Calculated properties

According to GGA-PBEsol, ordered Zn1.5Cd0.5OSe in No. 5 has an aggregate shear-wave velocity V_S of 2.097 km/s and a Debye temperature from elastic wave velocities of 272.0 K.
At the GGA-PBEsol level, SnGeSi2O8 in P2/m shows an aggregate shear-wave velocity V_S of 5.098 km/s and a Debye temperature from elastic wave velocities of 802.8 K.
According to rVV10, GaBr2I in C2/m has an aggregate shear-wave velocity V_S of 1.145 km/s and a Debye temperature from elastic wave velocities of 118.3 K.
According to GGA-PBEsol, GeSi7 in Pmm2 has an aggregate shear-wave velocity V_S of 4.699 km/s and a Debye temperature from elastic wave velocities of 567.3 K.
According to r²SCAN, CsHSe in No. 40 has an aggregate shear-wave velocity V_S of 1.150 km/s and a Debye temperature from elastic wave velocities of 118.5 K.
According to PET-OMat-S (machine-learned potential), Pt3Co3Ru3VTa2 in No. 2 has an aggregate shear-wave velocity V_S of 3.166 km/s and a Debye temperature from elastic wave velocities of 434.9 K.
At the GGA-PBEsol level, ordered In0.2Al0.8N in No. 44 shows an aggregate shear-wave velocity V_S of 4.882 km/s and a Debye temperature from elastic wave velocities of 720.0 K.
At the PET-OMat-S (machine-learned potential) level, Zn2NiCoZr2Sc2 in No. 107 shows an aggregate shear-wave velocity V_S of 2.484 km/s and a Debye temperature from elastic wave velocities of 320.2 K.